DFT results

crystal & space group & case & functional & WF [eV] \\
\hline
CuYSi3 & P2/m, no. 10 & (1 1 0) slab, slab thickness = 8.4 Å & HSE06 & 3.98 \\